crystal  case  theory  remark  result
rock salt MgO  Ti-H pair (Ti_{Mg}–Hᵢ), charge -1, spin 1, about C3v symmetry, nucleus: H with 1 Ti at 1.69 Å and 3 Mg at 1.79 Å, part of the defect, 1.69 Å from the atom with the most spin  HSE06 hybrid DFT  -  ¹H Fermi contact coupling -22.9 MHz; ¹H anisotropic hyperfine constant b (A∥ = a + 2b) 11.1 MHz; spin density integrated over the atom's Voronoi cell 0.056 electrons; Ns↑ − Ns↓ in the atom's PAW sphere -0.011 electrons; atomic p spin population ρp (PAW sphere) 0.002 electrons
zircon (ZrSiO₄)  Al-H pair (Al_{Si}–Hᵢ), charge -1, spin 1/2, about C1 symmetry, nucleus: H with 1 O at 0.98 Å and 1 Zr at 2.49 Å, part of the defect, 2.49 Å from the atom with the most spin  DD-PBE0 on HSE06 geometries  this charge is never the stable one  ¹H Fermi contact coupling 12.2 MHz; ¹H anisotropic hyperfine constant b (A∥ = a + 2b) 4.76 MHz; spin density integrated over the atom's Voronoi cell 0.020 electrons
wurtzite AlN  Y-H pair (Y_{Al}–Hᵢ), charge 0, spin 1/2, about Cs symmetry, nucleus: H with 2 Al at 2.00 Å, 4 N at 2.04 to 2.28 Å and 1 Y at 2.15 Å, part of the defect and with the most spin  r2SCAN on HSE06 geometries  this charge is never the stable one  ¹H Fermi contact coupling 1082 MHz; ¹H anisotropic hyperfine constant b (A∥ = a + 2b) 2.23 MHz; spin density integrated over the atom's Voronoi cell 0.509 electrons
corundum (Al₂O₃)  Zn-H pair (Zn_{Al}–Hᵢ), charge -1, spin 1/2, about C3 symmetry, nucleus: H with 1 Zn at 1.77 Å and 1 Al at 1.95 Å, part of the defect and with the most spin  PBEsol on HSE06 geometries  this charge is never the stable one  ¹H Fermi contact coupling 1202 MHz; ¹H anisotropic hyperfine constant b (A∥ = a + 2b) 6.10 MHz; spin density integrated over the atom's Voronoi cell 0.575 electrons
zinc blende GaP  vacancy-H pair (V_{Ga}–Hᵢ), charge -1, spin 1/2, about Cs symmetry, nucleus: H with 1 P at 1.42 Å, part of the defect, 2.98 Å from the atom with the most spin  r2SCAN on HSE06 geometries  -  ¹H Fermi contact coupling 1.05 MHz; ¹H anisotropic hyperfine constant b (A∥ = a + 2b) 2.13 MHz; spin density integrated over the atom's Voronoi cell 0.018 electrons